Within r²SCAN+rVV10, RbTlCuCl4 [P21/m] is found to have an effective mass of electrons of 7.60 m0. Within r²SCAN+rVV10, Ag2PdAuCl6 [P1] is found to have a Pd–Cl nearest-neighbor distance of 2.31 Å, an Au–Cl nearest-neighbor distance of 2.37 Å and an Ag–Cl nearest-neighbor distance of 2.54 Å.